Calculations on a two-dimensional (2D) nanosheet of InGa5Te5Se (biaxial in-plane strain ε = +0.75%) with PBE (remark: doubtful) yield an electron affinity χ of 4.06 eV.
With PBE, we obtain for a two-dimensional (2D) nanosheet of In3Al2GaSe6 (+2.25% uniaxial strain along the shortest lattice vector, other dimensions fixed) (remark: doubtful) an electron affinity χ of 4.63 eV.
Calculations on a two-dimensional (2D) nanosheet of Bi2SeTe2 with PBE (remark: doubtful) yield an electron affinity χ of 4.91 eV.
Calculations on a two-dimensional (2D) nanosheet of Sn3PtS8 with r²SCAN yield an electron affinity χ of 5.02 eV.
With HSE06@PBE, we obtain for a two-dimensional (2D) nanosheet of ordered W0.25Mo0.75S0.25Se1.75 (biaxial in-plane strain ε = +1%) (remark: doubtful) an electron affinity χ of 3.73 eV.
With PBE, we obtain for a two-dimensional (2D) nanosheet of GeGaSbTe4 (biaxial in-plane strain ε = +1.2%) (remark: doubtful) an electron affinity χ of 5.01 eV.
Calculations on a two-dimensional (2D) nanosheet of AgCrP2Se6 with WC yield an electron affinity χ of 4.48 eV.
With PBE, we obtain for a two-dimensional (2D) nanosheet of PtAsF (+1.5% in-plane uniaxial strain perpendicular to the shortest lattice vector) (remark: doubtful) an electron affinity χ of 4.12 eV.